Calculated properties

compound & space group & functional & cell volume per atom [A^3/atom] \\
\hline
CoAl2 & P-3m1 & GGA-PBE & 13.7 \\